With DFT (PBEsol), we obtain for the aluminum tin oxide AlSnO₃ (space group P3̄1m) (remark: without LO-TO splitting) a highest zone-center phonon frequency of 737 cm⁻¹.
With PET-MAD-S 1.6 (machine-learned potential), we obtain for the zinc titanium chloride ZnTiCl₆ (space group Fm3̄m) a formation energy of -1.46 eV per atom.
Calculations on In5AlN3Sb3 (space group Amm2) with DFT (r2SCAN) yield a density of states within about 0.4 eV of the Fermi level of 0.276 states/eV per atom.
Calculations on the zirconium zinc antimonide Zr₆ZnSb₂ (space group P6̄2m) with DFT (PBEsol) yield a volume of 21.3 Å³ per atom.
With PBEsol+DMFT, we obtain for ZrNbGaC (space group P-3m1) (P3m1 order with 0% unlike pairs) a largest lasting moment of a d shell in the paramagnet of 0.077 μB, a largest instantaneous moment of a d shell of 1.697 μB and a mass enhancement of the quasiparticles of 1.042.
Calculations on intermetallic SrZn₃Ga (space group I4mm) with GAM yield a density of states within about 0.2 eV of the Fermi level of 0.494 states/eV per atom.
Calculations on SrHOF (space group P63mc) with r²SCAN+D3(BJ) yield a calculated band gap of 5.25 eV.
Calculations on ordered Cd₀.₁₂₅Zn₀.₈₇₅O (space group P3m1) with r²SCAN50 yield a calculated smallest direct gap of 4.886 eV.
Calculations on CaB2O4 (space group Cccm) with DFT (PBEsol) yield a static dielectric constant of 7.9.
Calculations on the strontium copper manganese germanide SrCuMnGe₂ (space group C2) with hybrid DFT (HSE06) (remark: not the ground state; doubtful: it includes the strain energy of another functional's geometry) yield a formation energy of -0.29 eV per atom.
Calculations on Cu2ZnSnS2Se2 (space group Fmm2) with hybrid DFT (HSE06) yield a calculated band gap of 0.91 eV.
With DFT (r2SCAN), we obtain for the potassium lanthanum ruthenium oxide KLaRu₂O₆ (space group C2/m) a mean distance from the Ru site to its 5 nearest neighbours of 1.972 Å.
Calculations on CoSi₂ (cobalt disilicide) (space group Pnnm) with revTPSS yield a density of states within about 0.2 eV of the Fermi level of 0.378 states/eV per atom.
Calculations on the rubidium magnesium antimonide RbMgSb (space group P4/nmm) with TASK yield a calculated smallest direct gap of 2.620 eV.
Calculations on intermetallic Mn₅Ir₄ (space group I4/mmm) with DFT-LDA (remark: not the ground state; doubtful) yield a net magnetic moment of 0.75 μB per atom.
With TPSS, we obtain for ScSbS (space group P4/nmm) a density of states within about 0.2 eV of the Fermi level of 0.105 states/eV per atom.